{"compound": "rhombohedral GeAsSbSe4", "space_group": "#160", "method": "PBE+D3(BJ)", "density [g cm⁻³]": 6.125, "average nearest-neighbour interatomic distance [Å]": 2.723, "cell parameter a [Å]": 3.900, "cell length c [Å]": 36.12, "average distance from the As site to its 3 nearest neighbors [Å]": 2.690}
{"compound": "monoclinic ordered In0.4Al0.6As", "space_group": "#5", "system": "+1% isotropic strain within the (001) plane", "method": "SevenNet-l3i5+D3(BJ) (machine-learned potential)", "cell volume per atom [Å^3/atom]": 25.3}
{"compound": "monoclinic Mn3OF5", "space_group": "#12", "method": "PBE+U", "E_f [eV atom⁻¹]": -2.76}
{"compound": "W2VCrN4", "space_group": "Pmm2", "system": "+2% uniaxial strain along [100]", "method": "PBE", "distance from nitrogen to the furthest atom in its first coordination sphere [Å]": 2.158, "mean transverse normal strain [%]": -0.465}
{"compound": "orthorhombic Cr3SiP", "space_group": "#62", "method": "PBE", "cell volume per atom [Å^3/atom]": 12.2}
{"compound": "SnGe2Si3N8", "space_group": "C2", "method": "PBE0@PBE", "calculated direct band gap [eV]": 4.659}
{"compound": "rhombohedral AuPd4", "space_group": "#166", "method": "PBE", "calculated bandgap [eV]": 0.00}
{"compound": "hexagonal WSi2", "method": "PBE", "E_f [eV atom⁻¹]": -0.26, "lab value": "WSi2 (C11 tetragonal, I4/mmm): formation enthalpy -22 kcal/mol"}
{"compound": "NaICl2", "space_group": "R-3m", "method": "LDA", "remark": "doubtful", "lowest zone-center optical phonon frequency (negative if imaginary) [cm^-1]": -25.36}
{"compound": "cubic LiPd2Mg", "space_group": "#225", "method": "PBE", "near-Fermi-level density of states (DOS, window half-width ≈ 0.2 eV) [states/eV per atom]": 0.188, "⟨vF⟩ [10⁵ m/s]": 10.70, "Voigt–Reuss–Hill shear modulus [GPa]": 34.68, "Young's modulus (Voigt–Reuss–Hill average) [GPa]": 91.58, "C11 [GPa]": 112.0, "C12 [GPa]": 71.39}
{"compound": "trigonal Pt2SnTe6", "space_group": "#164", "system": "-3% uniaxial deformation along [1-100], cell otherwise fixed", "method": "PBE+D3(BJ)-ATM", "near-Fermi-level density of states (DOS, window half-width ≈ 0.2 eV) [states/eV per atom]": 0.463, "E(ε) − E(0) [meV atom⁻¹]": 9.661, "uniaxial normal stress (compression negative) [GPa]": -3.951}
{"compound": "tetragonal ordered Hf0.5Zr0.5O2", "space_group": "#115", "method": "PBE", "calculated direct band gap [eV]": 4.367}
{"compound": "cubic Fe3Sn", "space_group": "#221", "system": "constrained to the Fe3Ga lattice", "method": "CHGNet 0.3.0 (machine-learned potential)", "B0 [GPa]": 176}
{"compound": "hexagonal Cs3CuS", "space_group": "#194", "method": "PBE", "remark": "doubtful: it includes the strain energy of another functional's geometry", "E_f [eV atom⁻¹]": -0.34}
{"compound": "ZrSn3S8", "system": "sheet", "method": "WC", "harmonic average of the effective mass of holes over crystal directions [mₑ]": 0.349}
{"compound": "rhombohedral ordered W0.5Mo0.5", "space_group": "#146", "method": "r2SCAN", "cell parameter a [Å]": 7.139, "cell length c [Å]": 8.741, "density [g cm⁻³]": 14.45, "average nearest-neighbour interatomic distance [Å]": 2.597, "smallest first-neighbour distance of tungsten [Å]": 2.523, "distance from tungsten to the furthest atom in its first coordination sphere [Å]": 3.099}